Calculated properties

monoclinic hafnium dioxide, yttrium at the hafnium position paired with magnesium at the hafnium position | HSE06 hybrid DFT | metastable transition level above valence band (-1/-2) 1.96 eV | metastable transition level below conduction band (-1/-2) 3.72 eV | metastable transition level above valence band (-2/-3) 1.25 eV | metastable transition level below conduction band (-2/-3) 4.44 eV
ZrSiO4 (space group I41/amd), N on O's site next to P on Si's site | HSE06 hybrid DFT | metastable transition level above valence band (0/-1) 6.19 eV | metastable transition level below conduction band (0/-1) 0.26 eV | metastable transition level above valence band (-1/-2) 5.84 eV | metastable transition level below conduction band (-1/-2) 0.62 eV
4H-carborundum, nitrogen interstitial defect paired with a nitrogen interstitial defect | r2SCAN meta-GGA | metastable transition level above valence band (+1/0) 0.94 eV | metastable transition level above valence band (-1/-2) 1.86 eV
β-Si3N4 (space group P63/m), Si on N's site next to Si on N's site | HSE06 hybrid DFT (remark: Si_N–Si_N(-4) may not be converged; some electrons of Si_N–Si_N(-4) may be the host's own) | metastable transition level above valence band (-3/-4) 5.03 eV | metastable transition level below conduction band (-3/-4) 0.74 eV